DFT results

r2SCAN molecular dynamics gives one impact of a neutral 25 eV Ar atom on initially bare Si(100), with buckled dimers (p(2×2)), after adding 10.2 Cl per nm² (incident along the normal, on a line that passes 1.95 Å from Cl 1.1 Å below the top and 1.75 Å from Si 4.3 Å below the top, slab at 0 K, depths below the host's highest atom, negative above it) (remark: one trajectory, not a mean) an E<sub>kin</sub> of the projectile at 1.2 fs of 25.03 eV, an E<sub>kin</sub> of the projectile at 7.1 fs of 24.97 eV, an E<sub>kin</sub> of the projectile at 13 fs of 24.43 eV, an E<sub>kin</sub> of the projectile at 19.1 fs of 22.42 eV, an E<sub>kin</sub> of the projectile at 25.5 fs of 19.28 eV and an E<sub>kin</sub> of the projectile at 32.4 fs of 18.40 eV.
r2SCAN-D4//ωB97X-D3(BJ) predicts that the gas-phase dissociation Al(vinyl) → Al + C2H3 (remark: not checked against measurements) has a BDE(0 K) of 3.16 eV.
DD-PBE0 gives interstitial H in amorphous InGaZnO4 of low density (4.75 g/cm³) (remark: a learned potential made the glass; not checked against measurements; in r2SCAN it would probably ionise first at some sites; a larger cell would probably lower r2SCAN's barrier at some sites) a σ over sites of the lowest single-hop barrier for metal-bonded H to hydroxyl, charge -1 of 0.45 eV.
transition-state theory on ωB97M-V//r2SCAN+rVV10 predicts that tris(tert-butoxy)(hydroxy)silane adsorbed on methylated amorphous SiO2 (a model of SiOCH), with 2.8 Si-CH3 and 1.4 OH per nm² (1.45 nm² cell, gas at 10 Pa) (remark: not checked against measurements; one patch of a glass that a learned potential made; the slab may have a lower form) has a lg θ<sub>eq</sub> for molecular adsorption at 250 °C, with no reactions considered of -5.7.